DFT results

Compound  Space group  System  Functional  Result
Mg2PbZnTe4  Pm  -  HSE06  crystal density 5.040 g cm⁻³; average nearest-neighbor distance 2.756 angstrom; lattice parameter a 7.622 angstrom; length of lattice vector b 4.547 angstrom; unit cell dimension c 8.693 angstrom; β (conventional cell) 114.6 °
Pt4Sr5  #12  -  r2SCAN  crystal density 7.667 g cm⁻³; average nearest-neighbor distance 2.972 angstrom; lattice parameter a 11.24 angstrom; length of lattice vector b 4.188 angstrom; unit cell dimension c 11.61 angstrom; β (conventional cell) 105.1 °
Mn3Ge  Pm-3m  -1.5% uniaxial strain along [001]  PBEsol  crystal density 8.509 g cm⁻³; average nearest-neighbor distance 2.531 angstrom; minimum first-shell coordination distance d_min of Mn 2.531 angstrom; longest Mn–neighbour distance in the first coordination sphere 2.559 angstrom; mean lateral strain ε_lat 0.701 %
SrLiSn  P-6m2  -  r2SCAN  crystal density 4.131 g cm⁻³; average nearest-neighbor distance 3.117 angstrom; lattice parameter a 5.064 angstrom; unit cell dimension c 3.860 angstrom; average of the 3 shortest interatomic distances from the Li site 2.924 angstrom
ordered PbCd0.5Hg0.5Se2  #156  -  HSE06  crystal density 6.381 g cm⁻³; average nearest-neighbor distance 2.758 angstrom; lattice parameter a 4.398 angstrom; unit cell dimension c 16.21 angstrom; average of the 4 shortest interatomic distances from the Hg site 2.691 angstrom
Al2CSr4  #141  -  r2SCAN  crystal density 3.166 g cm⁻³; average nearest-neighbor distance 2.786 angstrom; lattice parameter a 5.245 angstrom; unit cell dimension c 31.77 angstrom; average of the 12 shortest interatomic distances from the Al site 3.692 angstrom
Ni7RuSi8  #8  -  r2SCAN  crystal density 6.285 g cm⁻³; average nearest-neighbor distance 2.291 angstrom; lattice parameter a 11.66 angstrom; length of lattice vector b 6.313 angstrom; unit cell dimension c 5.289 angstrom; β (conventional cell) 90.13 °
TaNb4CrC3  Cm  -  r2SCAN  crystal density 8.847 g cm⁻³; average nearest-neighbor distance 2.119 angstrom; lattice parameter a 15.94 angstrom; length of lattice vector b 3.097 angstrom; unit cell dimension c 4.872 angstrom; β (conventional cell) 91.31 °
HgNa6Sn2  #12  -  r2SCAN  crystal density 3.706 g cm⁻³; average nearest-neighbor distance 3.033 angstrom; lattice parameter a 10.15 angstrom; length of lattice vector b 5.447 angstrom; unit cell dimension c 9.407 angstrom; β (conventional cell) 97.12 °
Ga6SSe3Te2  #156  -  rev-vdW-DF2  crystal density 4.985 g cm⁻³; average nearest-neighbor distance 2.494 angstrom; lattice parameter a 3.878 angstrom; unit cell dimension c 24.10 angstrom; average of the 4 shortest interatomic distances from the Ga site 2.517 angstrom
Al3P2As  Immm  -  r2SCAN  crystal density 3.603 g cm⁻³; average nearest-neighbor distance 2.509 angstrom; lattice parameter a 3.592 angstrom; length of lattice vector b 5.119 angstrom; unit cell dimension c 10.92 angstrom; average of the 6 shortest interatomic distances from the Al site 2.559 angstrom
CaCu2GeS2Se2  #5  -  HSE06  crystal density 4.277 g cm⁻³; average nearest-neighbor distance 2.347 angstrom; lattice parameter a 11.36 angstrom; length of lattice vector b 6.048 angstrom; unit cell dimension c 6.073 angstrom; β (conventional cell) 120.7 °